Computed values

ZnBr3 in C2, #5 was studied in GAM, where its hole mass (harmonic mean over directions) equals 2.225 m_e, its shear modulus (Hill average) equals 4.43 GPa, its Young's modulus (Hill average) equals 11.18 GPa, its Poisson's ratio (Hill average) equals 0.260 and its longitudinal speed of sound in a polycrystal equals 1.955 km/s.
PbGe4SiN8 in R3m, #160 was studied in mBJ, where its hole mass (harmonic mean over directions) equals 0.861 m_e.
Within mBJ, Hg2AgBS4 in I-4, #82 is found to have a hole mass (harmonic mean over directions) of 0.871 m_e.
Within MGGAC, Zn2MgSSe2 in Cm, #8 is found to have a hole mass (harmonic mean over directions) of 0.515 m_e.